DFT results

PBEsol predicts that TiMo₂SnS₈ [C2/m, monoclinic] has a density of states within about 0.4 eV of the Fermi energy of 0.466 states/eV per atom.
LDA gives hexagonal Laves phase ScFe₂ (without spin polarization) a density of states within about 0.4 eV of the Fermi energy of 1.510 states/eV per atom.
LDA predicts that Ni₃O₄ spinel has a density of states within about 0.4 eV of the Fermi energy of 0.587 states/eV per atom.
SCAN gives ZrTiGe₂S₈ [Immm, orthorhombic] a density of states within about 0.4 eV of the Fermi energy of 0.168 states/eV per atom.
PBEsol gives HfTi₂C₃ [C2/m, monoclinic] (under uniaxial strain of -2% in the [100] direction) (remark: doubtful: the k-mesh, or the interpolation on it, may be too coarse) a density of states within about 0.4 eV of the Fermi energy of 0.159 states/eV per atom.
LDA gives SrLiSn [P6₃/mmc, hexagonal] (ε_biax = +1.5% in the (0001) plane, all other strains zero) (remark: doubtful) a density of states within about 0.4 eV of the Fermi energy of 0.218 states/eV per atom.
LDA predicts that TiNbN2 [C2/m] (+0.8% uniaxial strain along [100]) has a density of states within about 0.4 eV of the Fermi energy of 0.422 states/eV per atom, an energy difference ΔE with respect to the unstrained lattice of 0.750 meV per atom and a uniaxial tensile stress (negative in compression) of 3.240 GPa.
PBE predicts that ScTiN₂ [P4/mmm, tetragonal] has a density of states within about 0.4 eV of the Fermi energy of 0.281 states/eV per atom.
PBEsol gives Ru₃RhCo₂Al₆ [Cm, monoclinic] (ε_biax = -3.6% in the (001) plane, all other strains zero) (remark: doubtful) a density of states within about 0.4 eV of the Fermi energy of 0.429 states/eV per atom.
AM05 gives Mn₂CoNi [Pmmm, orthorhombic] a density of states within about 0.4 eV of the Fermi energy of 1.298 states/eV per atom and a maximum spin magnetic moment on a single atom of 2.148 μB.
PBE gives Nb₅Sn₃ [I4/mcm, tetragonal] a density of states within about 0.4 eV of the Fermi energy of 0.562 states/eV per atom.
PBEsol predicts that NbMoN₂ [P6̄, hexagonal] has a density of states within about 0.4 eV of the Fermi energy of 0.529 states/eV per atom.
PBEsol predicts that rock salt lanthanum monoantimonide [Fm3̄m, cubic] has a density of states within about 0.4 eV of the Fermi energy of 0.205 states/eV per atom.
MS2 gives MnCuZnAl [P4mm] a density of states within about 0.4 eV of the Fermi energy of 0.409 states/eV per atom, a spin polarization near the Fermi level of -22.11 % and a maximum spin magnetic moment on a single atom of 2.960 μB.
RPBE gives HfZrW₂O₈ [C222, orthorhombic] (remark: doubtful) a density of states within about 0.4 eV of the Fermi energy of 0.403 states/eV per atom.
LDA predicts that CoAuAg₆In₄ [Cm, monoclinic] has a density of states within about 0.4 eV of the Fermi energy of 0.499 states/eV per atom, a spin polarization near the Fermi level of -32.11 % and a maximum spin magnetic moment on a single atom of 0.912 μB.